Computed values

| compound | space group | functional | result |
|---|---|---|---|
| tetragonal BaAgTeF | P4/nmm | GW (G₀W₀@r2SCAN) | calculated direct band gap 2.82 eV; QP renormalization factor Z_VBM 0.79; quasiparticle weight at the conduction band minimum 0.81; calculated Eg^SOC 2.61 eV; calculated lowest direct bandgap including spin-orbit interaction 2.61 eV |
| rhombohedral Cu3Ag | R-3m | r²SCAN | copper 3d density of states at the Fermi energy per eV per copper atom 0.094; silver 4d density of states at the Fermi energy per eV per silver atom 0.044 |